{"compound": "initially bare Mo(110), then modified (added S: 1.2 per nm²)", "system": "recoil ejection of Mo from the surface, kick along the outward normal to the Mo atom, which has 10 Mo-Mo and 1 Mo-S bonds to the surface and lies 1.66 Å below the highest atom, 0.84 nm² cell at 0 K", "method": "r²SCAN", "mean length of its Mo-Mo bonds to the surface (before the kick) [Å]": 2.89, "length of its Mo-S bond to the surface (before the kick) [Å]": 2.75, "Bader charge of the kicked Mo (before the kick) [e]": 0.12, "mean Bader charge of the Mo bonded to it (before the kick) [e]": 0.03, "mean Bader charge of the S bonded to it (before the kick) [e]": -0.83}